First-principles data

Compound & Symmetry & Case & Functional & Remark & Result \\
\hline
triclinic NiCoPd$_{2}$Sb$_{8}$ & P$\bar{1}$, No. 2 & - & BEEF-vdW & - & density of electronic states g(E) within roughly 0.4 eV on either side of the Fermi level 0.470 states/eV per atom \\
AgInSe2 & P4/mmm & - & MS1 & - & density of electronic states g(E) within roughly 0.4 eV on either side of the Fermi level 0.389 states/eV per atom \\
cubic ZnPtHfMg & F$\bar{4}$3m, No. 216 & - & HSE12s & - & density of electronic states g(E) within roughly 0.4 eV on either side of the Fermi level 0.331 states/eV per atom \\
hexagonal MoCrP$_{2}$ & P$\bar{6}$m2, No. 187 & ordering with P$\bar{6}$m2 symmetry, 19% of pairs unlike & HSE06 hybrid DFT & - & density of electronic states g(E) within roughly 0.4 eV on either side of the Fermi level 0.322 states/eV per atom \\
monoclinic Al$_{5}$AgIrY & C2/m, No. 12 & -1% uniaxial strain parallel to [010] & r2SCAN meta-GGA & - & density of electronic states g(E) within roughly 0.4 eV on either side of the Fermi level 0.311 states/eV per atom; energy difference ΔE with respect to the unstrained lattice 0.688 meV/atom; uniaxial stress (+ tensile, − compressive) -1.335 GPa \\
MnPd4Pt & C2/m & +1% biaxial strain in the (001) plane & HSE06 hybrid DFT & - & density of electronic states g(E) within roughly 0.4 eV on either side of the Fermi level 0.592 states/eV per atom; spin polarisation in the vicinity of the Fermi level -32.50 %; highest spin magnetic moment among all atomic sites 4.488 μ_B \\
orthorhombic Sn$_{2}$Hg$_{2}$AsSb$_{3}$ & Fmm2, No. 42 & - & DFT (PBEsol) & - & density of electronic states g(E) within roughly 0.4 eV on either side of the Fermi level 0.202 states/eV per atom; relative energy vs. C2 ordering 12.93 meV/atom \\
monoclinic Bi$_{2}$Zr$_{3}$YLa$_{4}$Sb$_{2}$ & C2, No. 5 & - & r2SCAN meta-GGA & - & density of electronic states g(E) within roughly 0.4 eV on either side of the Fermi level 1.209 states/eV per atom \\
tetragonal Au$_{4}$Ni$_{3}$ & I4/mmm, No. 139 & NSP calculation & mBEEF & - & density of electronic states g(E) within roughly 0.4 eV on either side of the Fermi level 1.129 states/eV per atom \\
PdCu15 & P-6m2 & - & HSE12s & - & density of electronic states g(E) within roughly 0.4 eV on either side of the Fermi level 0.242 states/eV per atom \\
Mg2GdAu & I4/mmm & - & PBEsol+U & - & density of electronic states g(E) within roughly 0.4 eV on either side of the Fermi level 0.367 states/eV per atom; highest spin magnetic moment among all atomic sites 7.290 μ_B \\
orthorhombic SnAl$_{5}$Ru$_{6}$ & Cmmm, No. 65 & - & mBEEF & - & density of electronic states g(E) within roughly 0.4 eV on either side of the Fermi level 0.675 states/eV per atom \\
Hf2Zr2RuRh3 & P1 & - & HSE06 hybrid DFT & - & density of electronic states g(E) within roughly 0.4 eV on either side of the Fermi level 0.332 states/eV per atom \\
tetragonal Ni$_{9}$FeHf$_{2}$ & P4/mmm, No. 123 & - & HISS & - & density of electronic states g(E) within roughly 0.4 eV on either side of the Fermi level 0.187 states/eV per atom; spin polarisation in the vicinity of the Fermi level -7.85 %; highest spin magnetic moment among all atomic sites 3.652 μ_B \\
HfTiVTa2C5 & Pm & +0.8% biaxial strain in the (001) plane & DFT (PBEsol) & - & density of electronic states g(E) within roughly 0.4 eV on either side of the Fermi level 0.328 states/eV per atom; energy difference ΔE with respect to the unstrained lattice 2.452 meV/atom; average in-plane stress (σ$_{xx}$ + σ$_{yy}$)/2 (tensile > 0) 4.554 GPa \\
TiNb2MoS8 & Imm2 & at 1.5 GPa & rev-vdW-DF2 & - & density of electronic states g(E) within roughly 0.4 eV on either side of the Fermi level 0.646 states/eV per atom \\
trigonal SbSeBr (antimony selenide bromide) & P3m1, No. 156 & ordering with P3m1 symmetry, 25% of pairs unlike & rev-vdW-DF2 & - & density of electronic states g(E) within roughly 0.4 eV on either side of the Fermi level 0.391 states/eV per atom; relative energy vs. P63mc ordering 148.3 meV/atom \\
Ca3Sc2O7 & I4/mmm & - & r2SCAN meta-GGA & doubtful: the average over energy may be far from the value at the Fermi level itself, and can even change the other way & density of electronic states g(E) within roughly 0.4 eV on either side of the Fermi level 0.836 states/eV per atom \\
monoclinic Nb$_{3}$WS$_{7}$Te & Pm, No. 6 & biaxially strained by +2.4% in the (001) plane & HSE06 hybrid DFT & - & density of electronic states g(E) within roughly 0.4 eV on either side of the Fermi level 0.367 states/eV per atom \\
tetragonal NbCrCN & P4/mmm, No. 123 & biaxially strained by +2.4% in the (001) plane & TPSS & - & density of electronic states g(E) within roughly 0.4 eV on either side of the Fermi level 0.364 states/eV per atom; highest spin magnetic moment among all atomic sites 2.582 μ_B \\
trigonal Cd$_{2}$Sn$_{4}$S$_{3}$Te$_{3}$ & P3m1, No. 156 & - & mBEEF & - & density of electronic states g(E) within roughly 0.4 eV on either side of the Fermi level 0.099 states/eV per atom \\
tetragonal Zn$_{2}$Rh$_{4}$HfMg & P4/mmm, No. 123 & ordering with P4/mmm symmetry, 33% of pairs unlike & DFT (PBEsol) & - & density of electronic states g(E) within roughly 0.4 eV on either side of the Fermi level 0.361 states/eV per atom; energy relative to the P4/mmm ordering with 100% unlike pairs 3.209 meV/atom \\
monoclinic V$_{3}$BaO$_{8}$ & C2/m, No. 12 & - & r2SCAN meta-GGA & - & density of electronic states g(E) within roughly 0.4 eV on either side of the Fermi level 0.149 states/eV per atom; spin polarisation in the vicinity of the Fermi level 97.72 %; highest spin magnetic moment among all atomic sites 0.899 μ_B \\
cubic GaMn$_{2}$Nb & Fm$\bar{3}$m, No. 225 & NSP calculation & DFT (PBEsol) & - & density of electronic states g(E) within roughly 0.4 eV on either side of the Fermi level 1.378 states/eV per atom; ΔE vs. FM start 109.5 meV per Mn atom \\